When a surface O atom (bonded to H and 2 Zn; donating an H bond to F; 0.2 Å above the adsorbate-free surface's top heavy atom) beside reacted HF (split into F (on Zn) and H (on O)) on hydroxylated (0001) surface of wurtzite ZnO with 5.6 bridging OH groups per nm² (θ = 0.92 nm⁻²) is calculated with HSE06 ΔSCF on r2SCAN+rVV10 geometries (remark: its lab check passed, but had no case like this; the slab has an unscreened polarization field; the slab's own field lowers the top's lines by roughly 0.2 eV against the substrate's; other products may be lower), the core-level O 1s binding energy (from the vacuum level of the adsorbate-free surface, calibrated to one measured line) is 533.49 eV and the core-level O 1s binding-energy shift (relative to the substrate's own line) is 0.38 eV. When an O atom (in ClMoO2; bonded to Mo, and to Ga of the surface) of the adsorbed product of the step MoO2Cl2 → MoO2Cl* + Cl* on bare (010) face of beta-Ga2O3 (θ = 0.73 nm⁻²) is calculated with HSE06 ΔSCF on r2SCAN+rVV10 geometries (remark: its lab check passed, but had no case like this; the surface is metastable, as it has a lower form; the product may have lower forms), the core-level O 1s binding energy (from the vacuum level of the adsorbate-free surface, calibrated to one measured line) is 537.02 eV and the core-level O 1s binding-energy shift (relative to the substrate's own line) is 0.73 eV.